DFT results

Rb2WCl6 in Fm-3m, No. 225; DFT (LDA); theoretical band gap 0.00 eV
HfMoN2 in P-6m2, at 12 GPa; DFT (PBEsol); N(E) within ~0.2 eV of EF 0.274 states/eV per atom; Fermi-surface average of vF 2.688 10⁵ m/s